First-principles data

Within r2SCAN ΔSCF on r2SCAN+rVV10 geometries, a surface Hf atom (bonded to 4 O, and to C of the adsorbate; 0.8 Å below the adsorbate-free surface's top heavy atom) beside intact adsorbed C2H4 on bare m-HfO2(001) surface (0.95 nm⁻² coverage) (remark: its lab check passed, but had no case like this; the surface is metastable, as it has a lower form; a bond of the surface opens; less sure for a transition metal in a compound) is found to have a core-level Hf 4f7/2 binding-energy shift (relative to the substrate's own line) of -0.32 eV, an initial-state part of the Hf 4f7/2 shift (relative to the substrate's own line) of -0.56 eV and a final-state (screening) part of the Hf 4f7/2 shift (relative to the substrate's own line) of 0.24 eV.